compound, symmetry, method, result
C10H18Cu3N4O16P4, P-1, r2SCAN+rVV10, N 2p PDOS per atom integrated over occupied states 3.3; normalized first moment of the occupied N 2p projected density of states about the VBM -6.19 eV; H 1s PDOS per atom integrated over occupied states 0.5; normalized first moment of the occupied H 1s projected density of states about the VBM -6.76 eV; Cu 3d PDOS per atom integrated over occupied states 9.2; normalized first moment of the occupied Cu 3d projected density of states about the VBM -1.81 eV
Sn3AlSr3, "C2/m, no. 12", r²SCAN, Al–Sn nearest-neighbor distance 2.79 Å; Sn–Sn nearest-neighbor distance 2.96 Å; Sr–Sn nearest-neighbor distance 3.25 Å